formula, system, method, remark, vertical level above valence band of Ge (charge -1 to 0) [eV], relaxation energy after the vertical transition (charge -1 to 0) [eV], mass-weighted displacement ΔQ between the charge states (0/-1) [amu^½ Å]
Si dangling bond back-bonded to two O and one Ge near the SiO2/Ge(001) interface, "within non-crystalline SiO2, 1.1 Å from interface no. 2", HSE06, one site in one model; one charge is only metastable; a nearby site is lower; a lower state of another sort isn't counted; this method missed its lab check, 0.46, 0.47, 4.0